{"formula": "gadolinium-doped Hf0.5Zr0.5O2, monoclinic P21/c polymorph, 6.25% cation-site substitution, 1.56% of O sites vacant as compensation", "case": "+2% biaxial strain relative to the polar phase's (001) plane, lowest-energy orientation for this phase, one Hf15Zr15Gd2O63 SQS cell", "xc": "r2SCAN+rVV10", "average Bader charge of O [e]": -1.35}